DFT results

According to LAK on r2SCAN geometries, an H atom (neighbours Ga at 1.68 Å (which has 3 O), Ga at 1.73 Å (3 O); nearest O at 2.69 and 2.82 Å) at an O vacancy holding one H (charge +1; as H on metal; the missing O was bonded to 3 Ga; nearest metals Ga at 1.6 Å, Ga at 2.2 Å, Ga at 2.7 Å, Zn at 3.2 Å and Ga at 3.5 Å) in amorphous gallium zinc oxide with an atomic Ga:Zn ratio of 2:1 (remark: such values missed their lab check, which had only other elements; a learned potential made the glass) has a nuclear quadrupole coupling constant C_Q of ²H of 0.064 MHz and an electric field gradient asymmetry parameter of 0.57.
At the DFT-r2SCAN level, an H atom (neighbours Ga at 1.60 Å (which has 4 O), Ga at 1.94 Å (4 O); nearest O at 2.30 and 2.37 Å) at an O vacancy with one H 4.1 Å away (charge +1; as H on metal; the missing O was bonded to 3 Ga; the metals nearest to the vacant site are Ga at 2.2 Å, Ga at 2.6 Å, Ga at 2.9 Å, Ga at 3.1 Å and Ga at 3.1 Å) in amorphous indium gallium oxide with an atomic In:Ga ratio of 1:5 (remark: such values missed their lab check, which had only other elements; a learned potential made the glass) shows a nuclear quadrupole coupling constant C_Q of ²H of 0.059 MHz and an electric field gradient asymmetry parameter of 0.68.
According to LAK on r2SCAN geometries, an H atom (of a hydroxyl; nearest O at 0.970 and 2.13 Å; its O has In at 2.16 Å (which has 6 O), In at 2.22 Å (5 O), In at 2.46 Å (6 O)) at interstitial H (charge +1; as a hydroxyl; nearest metals In at 2.5 Å, In at 2.6 Å, In at 2.6 Å, In at 2.8 Å and In at 3.1 Å) in amorphous In-Ga-Zn oxide (In:Ga:Zn = 10:1:1) (remark: such values missed their lab check, which had only other elements; a learned potential made the glass; includes a lasting rearrangement of the glass) has a nuclear quadrupole coupling constant C_Q of ²H of 0.284 MHz and an electric field gradient asymmetry parameter of 0.04.